PBEsol on r2SCAN+rVV10 geometries run on freestanding (110)-oriented monoclinic Hf0.5Zr0.5O2 (P21/c) thin film with a thickness of 8 cation layers, Hf planes alternating with Zr planes, H2O coverage: 1 per 38 Å² cell on each face (remark: not checked against measurements; sensitive to the arrangement of H) finished: unsigned vacuum potential jump ΔV_vac between opposite faces = 0.09 eV
LDA on r2SCAN+rVV10 geometries run on t-ZrO2 (001) slab in vacuum (P42/nmc, 6 cation layers), NH3 adsorbed on both surfaces at 1 per 26 Å² each, indexed to lattice parameters 3.6, 3.6 and 5.2 Å (remark: not checked against measurements; the film left that phase as it relaxed, and what it became depends on the search; sensitive to the arrangement of H) finished: unsigned vacuum potential jump ΔV_vac between opposite faces = 0.03 eV
r2SCAN on r2SCAN+rVV10 geometries run on freestanding (-111)-oriented monoclinic HfO2 (P21/c) thin film with a thickness of 5 cation layers, 44 Å² surface cell, 6 H2O added to each of the top and bottom faces (remark: not checked against measurements; some molecules are loosely bound and turn easily; sensitive to the arrangement of H) finished: unsigned vacuum potential jump ΔV_vac between opposite faces = 0.01 eV